monoclinic Cs6AlSb3 (space group P2_1/m, #11), (010) facet, 6.4 Å film | r2SCAN | electron affinity χ: 1.24 eV
Sn2La3BiPb2O12 (space group R3) | PBEsol | calculated energy band gap: 2.09 eV
Hf3TiS5Se3 (space group Cm), Sb substituting for Se (next to 2 Hf and 1 Ti), 1 in 9 | optB88-vdW (remark: doubtful: it includes the strain energy of another functional's geometry) | substitutional energy: 2.41 eV
Zr4AuSnC2 (space group P-6m2), Zn substituting for Au, 1 in 4 | r2SCAN+SOC (remark: doubtful: it includes the strain energy of another functional's geometry) | substitutional energy: 0.69 eV
In2AlSb3 (space group Pmmn), neutral Al interstitial, 24-atom cell | r2SCAN | average DOS within approximately ±0.4 eV of the Fermi level: 0.347 states/eV per atom
rhombohedral BaZnCr2O8 (space group R-3, #148), Vac_Cr[0], 36-atom cell, from the pure elements | HSE06 | formation energy E_f: 13.99 eV
hexagonal Y3CBi (space group P6_3/mmc, #194), (10-10) facet, 5.8 Å film | HSEsol (remark: doubtful: it includes the strain energy of another functional's geometry) | E_surf: 0.60 J/m^2
MgCoAs (space group Pnma) | r2SCAN | volume per atom: 14.4 A^3/atom
trigonal Co3Pt2NiSi3 (space group P3m1, #156) | r2SCAN | C33: 298.9 GPa | C44: 97.88 GPa | Poisson's ratio (Hill): 0.327 | longitudinal wave speed cL in a polycrystal: 5.675 km s⁻¹ | transverse wave speed cT in a polycrystalline solid: 2.878 km s⁻¹ | θD^el: 407.6 K
monoclinic VSn3S6Se2 (space group Cm, #8), Se_Sn[0] (next to 4 S and 2 Se), 24-atom cell, from the pure elements | PBEsol | formation energy E_f: 1.45 eV
tetragonal cadmium(II) telluride (space group P4_2/mnm, #136) | MACE-MPA-0+D3(BJ) (machine-learned potential) | heat of formation: -0.30 eV/atom [experimental value: CdTe (F-43m): formation enthalpy = -92 kJ/mol (298 K)]
hexagonal lithium niobite (space group P6_3/mmc, #194), Ge_Li, 1 in 8 | r2SCAN | unit-cell edge length a: 2.915 Å | unit-cell edge length c: 10.74 Å | mean distance between the dopant and its 6 nearest neighbours: 2.220 Å | relative change in volume per atom: 3.768 %
Ta3TiC4 (space group I4/mmm), (100) surface, 4.4 Å film | PBEsol+DMFT | largest long-lived d-shell local moment in the paramagnetic state: 0.139 μ_B | largest instantaneous d-shell magnetic moment: 1.520 μ_B | quasiparticle mass renormalization: 1.044
LuScNb2Si2 (space group P4mm) | PBEsol | average DOS within approximately ±0.4 eV of the Fermi level: 0.777 states/eV per atom | enthalpy of mixing ΔH_mix from the P4/nmm end members ScNbSi and LuNbSi: 3.314 meV per atom
MgMoN2 (space group P63/mmc), La substituting for Mo, 1 in 8 | r2SCAN+rVV10 | substitutional energy: 6.02 eV
monoclinic BaSiSe3 (space group C2/m, #12), As_Se (3-fold site), 8.33% As | HSE06 | calculated largest spacing between adjacent energy levels near the Fermi level: 1.328 eV | calculated gap between the highest occupied and lowest unoccupied levels: 1.262 eV | M_tot per cell: 1 μ_B | largest single-site spin moment (m_max): 0.350 μ_B